{"compound": "Ti3W2Zn intermetallic", "space_group": "P4/mmm", "system": "(110) slab, 6.7 Å film", "method": "r²SCAN", "average DOS within approximately ±0.2 eV of the Fermi level [states/eV per atom]": 1.230}